Calculated properties

crystal; method; result
RbI(100) on KF(100); r²SCAN+rVV10; "work of separation 0.242 J/m²; shortest distance across 2.87 Å; interface dipole 0.441 eV"
Pnma LaGaO3(100) on R3m BaTiO3(11-20); r²SCAN+rVV10; "work of separation 2.92 J/m²; shortest distance across 2.00 Å; interface dipole 0.249 eV"
Cr5B3(001) on Cu(100); r²SCAN+rVV10; "work of separation 4.07 J/m²; shortest distance across 1.91 Å; contact potential 0.909 eV"
Li3Sb(110) on PbBr2(101), coincidence cell 2; r²SCAN+rVV10; "work of separation 0.755 J/m²; shortest distance across 2.49 Å; interface dipole 0.318 eV"
ZrGeO4(001) on Ge2ON2(010); r²SCAN+rVV10; "work of separation 1.54 J/m²; shortest distance across 1.85 Å; interface dipole -0.783 eV"
Pm-3m CoAl(100) on I4/mcm Ta2Ni(211); r²SCAN+rVV10; "work of separation 6.73 J/m²; shortest distance across 2.30 Å; contact potential 0.133 eV"
Fm-3m Ag(100) on Cmcm ZrSi2(010); r²SCAN+rVV10; "work of separation 2.26 J/m²; shortest distance across 2.50 Å; contact potential 0.0876 eV"
MgO(100) on KHoS2(0001), coincidence cell 2; r²SCAN+rVV10; "work of separation 0.160 J/m²; shortest distance across 3.58 Å; interface dipole 0.0945 eV"